PBEsol predicts that HfSnO4 in Pnc2 has a calculated electronic band gap of 2.98 eV.
PBEsol predicts that ordered Sn0.5GeSi1.5N4 in R-3m has a static dielectric constant ε0 of 14.2.
r²SCAN predicts that Hf3NbCN3 in Amm2 has a calculated electronic band gap of 0.00 eV.
r2SCAN+SOC gives beta-PbO2 in P42/mnm (+1% biaxial strain in the (110) plane) an E(ε) − E(0) of 3.296 meV/atom and a mean in-plane stress σ∥ (positive = tensile) of 3.665 GPa.
PBEsol predicts that the Hf-Cd-Ag compound Hf6CdAg5 in Cmm2 has a density of states within about 0.4 eV of the Fermi energy of 0.484 states/eV per atom.
PBEsol predicts that B19 TiPt (uniaxial [001] strain of +1.5%) has a lowest optical phonon frequency at Γ (imaginary shown as negative) of 67.95 1/cm.
PBEsol gives NiAlAs (nickel aluminum arsenide) in F-43m (remark: without LO-TO splitting) an ω_max(Γ) of 279 1/cm.
PBEsol predicts that KLi2Sb (potassium lithium antimonide) in Pmmn has a lowest optical phonon frequency at Γ (imaginary shown as negative) of 75.10 1/cm.
rVV10 gives GeBi4Te7 in P-3m1 (sheared by +3% between the [1-100] and [0001] axes) an E(ε) − E(0) of 2.912 meV/atom and a shearing stress (τ) of 0.907 GPa.
HSE06 gives Y2Pd2PBiO2 in P4mm a volume of 18.6 A^3/atom.
r²SCAN predicts that the Zr-Cu-Ga compound Zr6CuGa in Pm-3 has a volume of 20.3 A^3/atom.
r²SCAN gives magnesium nitride in P6_3/mmc ((0001) plane strained biaxially by +2%) (remark: without LO-TO splitting) an ω_max(Γ) of 715 1/cm.
PET-OMAD-S (machine-learned potential) gives HfNbN (hafnium niobium nitride) in Cmmm a volume of 14.2 A^3/atom.
LDA (VWN) predicts that Ru2IrSi3 (ruthenium iridium silicide) in P4/mmm has a calculated electronic band gap of 0.00 eV.
HSE06 gives CsNaMg2As2 in P4mm a calculated Eg^dir of 1.478 eV.
LDA gives CaCoOS in Cmc2_1 a net magnetic moment μ of 0.00 μB per atom.